First-principles data

G0W0+BSE predicts that strontium thioaluminate (I422, no. 97) has a BSE refractive index at 589 nm of 2.228.